Simulation summary

## Hf-Rh-Pt compound HfRhPt in P63/mmc
DFT-r2SCAN results
shortest Hf–Rh distance: 2.61 Å
dNN(Pt–Pt): 2.75 Å

## RbPt3AlO8 in Cm
DFT-HSE06 results
calculated smallest direct gap: 3.00 eV
calculated Eg (with SOC): 2.91 eV
calculated smallest same-k valence-to-conduction gap with SOC: 3.05 eV

## RbCsCl2F2 in I4mm
DFT-r2SCAN results
hull distance: 8 meV/atom
crystal binding energy relative to isolated atoms: 2.96 eV per atom
theoretical density: 3.37 g/cm³

## nickel indium antimonide Ni12InSb3 in P4/mmm
DFT-r2SCAN results
total DOS at the Fermi energy calculated with SOC: 0.53 per eV per atom

## lanthanum cobalt germanide La3Co2Ge4 in C2/m
DFT-r2SCAN results
shortest Co–Ge distance: 2.37 Å
shortest La–Co distance: 3.13 Å
shortest La–Ge distance: 3.13 Å

## Ag2CaGeBr6 in C2/c
r2SCAN+rVV10 results
normalized first moment of the occupied Br 4p projected density of states about the VBM: -2.30 eV

## Ba-Ir-Ga compound Ba6IrGa in Pm
DFT-r2SCAN results
net magnetization: 0.00 Bohr magnetons per atom

## erbium aluminum silicide Er2Al3Si2 in C2/m
DFT-r2SCAN results
unscreened Drude plasma frequency ħω_p: 4.43 eV
minimum unscreened plasma energy over polarizations: 3.97 eV
first (lowest) plasmon energy: 15.89 eV
solar absorptance of an opaque sample: 41 %
visible light transmittance of a 10 nm film: 15 %
hyperbolic bandwidth: 0.00 eV

## scandium rhodium boride ScRh4B4 in P42/nmc
DFT-r2SCAN results
unscreened Drude plasma frequency ħω_p: 3.60 eV
minimum unscreened plasma energy over polarizations: 3.17 eV
first (lowest) plasmon energy: 22.40 eV
solar absorptance of an opaque sample: 44 %
visible light transmittance of a 10 nm film: 21 %
hyperbolic bandwidth: 0.00 eV

## magnesium molybdate in Cmcm
DFT-r2SCAN results
elastic tensor component C44: 51.7 GPa
elastic tensor component C55: 44.1 GPa
elastic tensor component C66: 38.4 GPa

## Mg3SbN in Pm-3m
DFT-r2SCAN results
E_f: -0.76 eV per atom

## PdGeBi in C2/m
DFT-r2SCAN results
reflectivity (450 nm): 61 %
reflectivity (550 nm): 65 %
reflectivity (633 nm): 64 %
reflectivity (650 nm): 63 %

## In2Ge2O7 in Fd-3m
r2SCAN with spin–orbit coupling results
VB spin splitting: 0.00 meV
valence-band spin-splitting constant: 0.00 eV Å
CB spin splitting: 0.00 meV
spin-splitting parameter α of the conduction band: 0.00 eV Å

## barium calcium nitride BaCaN in R3m
r2SCAN+rVV10 results
ε1 at 633 nm: 7.4
imaginary part of the dielectric function at 633 nm: 2.1

## CmI2Cl in C2/m
r2SCAN+rVV10 results
electron density-of-states effective mass: 21 m0
effective conduction band density of states (300 K): 2.4e+21 per cm³
splitting between the lowest CB and the next like-spin CB: 0.03 eV
hole effective mass mp*: 1.4 m0
mh* (∥ layers): 1.8 m0
m*_DOS,h: 1.6 m0

## Ca-Rh-Sn compound CaRh2Sn in P4/mmm
DFT-r2SCAN results
CIELAB lightness L*: 81
CIE 1976 a* coordinate: -6
yellowness (b*): 11
CIELAB chroma: 13

## Ca-La-Mg-Ag compound CaLaMg2Ag4 in R-3m
DFT-r2SCAN results
mean Bader basin volume V_Bader of Ca: 13.8 Å3
mean Bader basin volume V_Bader of La: 22.7 Å3
mean Bader basin volume V_Bader of Mg: 9.0 Å3
mean Bader basin volume V_Bader of Ag: 31.9 Å3

## Ta-Zn-Al compound TaZn2Al in P4/mmm
DFT-r2SCAN results
average Ta Bader charge: 0.21 e
average Zn Bader charge: -0.47 e
average Al Bader charge: 0.73 e

## Sr2Pt4AuSb3 in P-4m2
DFT-r2SCAN results
theoretical density: 11 g/cm³

## ZnCoCm2O6 in R-3
DFT-HSE06 results
max abs(mCm) within atomic spheres: 6.42 Bohr magnetons
max abs(m) in Co atomic spheres: 1.07 Bohr magnetons

## Ag-Sn compound Ag3Sn in I4/mmm
DFT-r2SCAN results
CIELAB lightness L*: 84
CIE 1976 a* coordinate: -1
yellowness (b*): -3
CIELAB chroma: 3

## Cu5AgAu4 in P4/mmm
DFT-r2SCAN results
mean interband ε″ (800–2500 nm): 7.4

## Mg-Ga-Sn compound Mg4GaSn in C2/m
DFT-r2SCAN results
imaginary part of the interband dielectric function at 3 eV: 8.1
imaginary part of the interband dielectric function at 5 eV: 1.5

## lithium barium titanium fluoride LiBaTiF6 in C2/c
r2SCAN+U results
per-atom electron population of the occupied Ba(5p) states: 5.9
normalized first moment of the occupied Ba 5p projected density of states about the VBM: -12.79 eV
per-atom electron population of the occupied Ti(3d) states: 1.9
normalized first moment of the occupied Ti 3d projected density of states about the VBM: -3.70 eV
per-atom electron population of the occupied F(2p) states: 5.7
normalized first moment of the occupied F 2p projected density of states about the VBM: -5.71 eV

## ErCuTe2O6Cl in P21/c
r2SCAN+U results
largest sphere-integrated spin magnetic moment (4f moments omitted): 0.71 Bohr magnetons
energy of the lowest competing magnetic order relative to the lowest altermagnetic order: -3.3 meV per magnetic atom

## LiYBe2H8 in P-3m1
DFT-r2SCAN results
mean Bader basin volume V_Bader of Li: 3.6 Å3
mean Bader basin volume V_Bader of Y: 14.0 Å3
mean Bader basin volume V_Bader of Be: 2.1 Å3
mean Bader basin volume V_Bader of H: 11.3 Å3

## W-Ni-Ir compound W3NiIr4 in I4/mmm
DFT-r2SCAN results
ρλ along the worst axis: 25.7 ×10⁻¹⁶ Ω m²

## LaRhIr2B2 in Cmmm
DFT-r2SCAN results
CIELAB lightness L*: 77
CIE 1976 a* coordinate: 3
yellowness (b*): 7
CIELAB chroma: 7

## copper aluminum chromium selenide CuAl2Cr3Se8 in R3m
DFT-r2SCAN results
electron density-of-states effective mass: 3.0 m0
effective conduction band density of states (300 K): 1.3e+20 per cm³
splitting between the lowest CB and the next like-spin CB: 0.03 eV
hole effective mass mp*: 1.2 m0
m*_DOS,h: 2.0 m0
effective DOS Nv (T = 300 K): 7e+19 per cm³

## magnesium protactinium sulfide MgPa2S5 in Pbam
r2SCAN shifted to the HSE06 gap results
calculated energy difference ΔE (absorption onset minus band gap): 0.00 eV
direct absorption edge (α = 10 μm⁻¹): 0.87 eV
linear absorption coefficient (direct transitions, 589 nm): 12 per μm
theoretical maximum power conversion efficiency of a 0.5 μm thick solar cell from direct absorption: 21.9 %

## sodium triniobate in Pmmn
DFT-r2SCAN results
energy separation between the two highest valence bands: 0.00 eV

## Ca4PS2 in Cmcm
r2SCAN+rVV10 results
E_f: -1.82 eV per atom